Computed values

Calculations on C₇H₉NO₆S (No. 2) with r2SCAN+rVV10 yield a C 2p orbital occupancy per atom of 2.7, a C 2p-band center vs. VBM (occupied states) of -4.36 eV, a H 1s orbital occupancy per atom of 0.5, a H 1s-band center vs. VBM (occupied states) of -6.35 eV, an O 2p orbital occupancy per atom of 4.8 and an O 2p-band center vs. VBM (occupied states) of -3.24 eV.

With r2SCAN+rVV10, we obtain for InRb₅S₄ (No. 11) a Rb 4p orbital occupancy per atom of 6.0, a Rb 4p-band center vs. VBM (occupied states) of -10.44 eV, an In 5s orbital occupancy per atom of 1.0, an In 5s-band center vs. VBM (occupied states) of -5.12 eV, an In 5p orbital occupancy per atom of 1.6 and a S 3p orbital occupancy per atom of 5.2.

Calculations on lead monoxide (No. 87) with r2SCAN+rVV10 yield a Pb 6s orbital occupancy per atom of 1.7, a Pb 6s-band center vs. VBM (occupied states) of -6.25 eV, a Pb 6p orbital occupancy per atom of 1.2, a Pb 6p-band center vs. VBM (occupied states) of -2.76 eV, an O 2p orbital occupancy per atom of 4.9 and an O 2p-band center vs. VBM (occupied states) of -2.60 eV.

Calculations on Fe₂Ca₃Si₃O₁₂ garnet with r2SCAN+U yield a Fe 3d orbital occupancy per atom of 5.6, a Fe 3d-band center vs. VBM (occupied states) of -5.60 eV, a Si 3p orbital occupancy per atom of 0.9, a Si 3p-band center vs. VBM (occupied states) of -4.10 eV, an O 2p orbital occupancy per atom of 5.2 and an O 2p-band center vs. VBM (occupied states) of -2.52 eV.

Calculations on Ce6Ni6P17 (I-43m) with r²SCAN yield a Ce 5d orbital occupancy per atom of 2.1, an occupied Ce 5d band centre relative to EF of -3.29 eV, a Ce 4f orbital occupancy per atom of 1.2, an occupied Ce 4f band centre relative to EF of -0.31 eV, a Ni 3d orbital occupancy per atom of 8.8 and an occupied Ni 3d band centre relative to EF of -2.47 eV.

With r²SCAN, we obtain for PaRbCs₂F₈ (No. 119) a Pa 5f orbital occupancy per atom of 1.3, a Pa 5f-band center vs. VBM (occupied states) of -1.28 eV, a F 2p orbital occupancy per atom of 5.5 and a F 2p-band center vs. VBM (occupied states) of -1.11 eV.

Calculations on CaPuO2Br (P21/m) with r2SCAN+U yield a Br 4p orbital occupancy per atom of 5.5 and a Br 4p-band center vs. VBM (occupied states) of -4.35 eV.

With r²SCAN, we obtain for In₃Zr₅ (No. 69) a Zr 4d orbital occupancy per atom of 3.1, an occupied Zr 4d band centre relative to EF of -1.32 eV, an In 5s orbital occupancy per atom of 1.1, an occupied In 5s band centre relative to EF of -5.95 eV, an In 5p orbital occupancy per atom of 2.3 and an occupied In 5p band centre relative to EF of -2.29 eV.